intermetallic Ba2Rh (space group P42/mnm), (100)-oriented surface, d_slab = 10.7 Å by DFT (PBEsol) => density of states within about 0.2 eV of the Fermi energy 0.894 states/eV per atom
NaCl-type plutonium bismuthide, (110)-oriented surface, d_slab = 6.7 Å by DFT-LDA (remark: not the ground state) => total magnetic moment per atom 2.6 Bohr magnetons per atom
tetragonal strontium hafnium oxide, lutetium on the hafnium site, 1 of 6 replaced by DFT (r2SCAN) => energy of substitution 3.3 eV
intermetallic ZrPdSn (space group Pnma), (001)-oriented surface, d_slab = 11.8 Å by DFT (PBEsol) => γ_surf 1.7 J/m^2
B6As5Sb (space group Pm), neutral B vacancy (site 5 of 6), 48-atom cell by DFT (r2SCAN) => average displacement of first-nearest-neighbor atoms away from the defect site -0.074 Å, displacement d_max of the most displaced host atom 0.337 Å
CNb2Sb (space group R-3m), (11-20)-oriented surface, d_slab = 6.5 Å by BLYP => density of states within about 0.2 eV of the Fermi energy 0.871 states/eV per atom
IMo3S3 (space group R-3), bromine on the iodine site, 1 of 4 replaced by hybrid DFT (HSE06) (remark: doubtful: the cell isn't fully relaxed) => energy of substitution -0.6 eV
intermetallic Sr3Ca4 (space group I4/mmm), (001)-oriented surface, d_slab = 15.1 Å by PET-MAD-S 1.6 (machine-learned potential) => γ_surf 0.4 J/m^2